compound & symmetry & functional & correction by AFQMC to the volume [%] \\
\hline
AlSiO3 & P-31m, trigonal & AFQMC on the volume (against r2SCAN) & 0.5 \\
LiAsO3 & R3c & AFQMC on the volume (against r2SCAN) & -1.5 \\
cubic antiperovskite Sr3PN & - & AFQMC on the volume (against r2SCAN) & -0.6 \\
Na2PtH6 & Fm-3m, cubic & AFQMC on the volume (against r2SCAN) & -0.8 \\
α-AlF3 & - & AFQMC on the volume (against r2SCAN) & 3.5 \\
GeSi2O6 & C2/c, monoclinic & AFQMC on the volume (against r2SCAN) & -1.9 \\
cubic antiperovskite Mg3SbN & - & AFQMC on the volume (against r2SCAN) & -0.2 \\
elpasolite K2NaAlF6 & - & AFQMC on the volume (against r2SCAN) & -0.5 \\
GaGeO3 & P-31m, trigonal & AFQMC on the volume (against r2SCAN) & -0.1 \\